* La-123 (La-123): r²SCAN formation energy per atom -2.03 eV/atom
* trigonal tellurium (No. 152), Niᵢ: r2SCAN+rVV10, against HSE06's band edges donor level below the CBM 0.57 eV, deepest defect transition level, from the nearer of the VBM and CBM 0.04 eV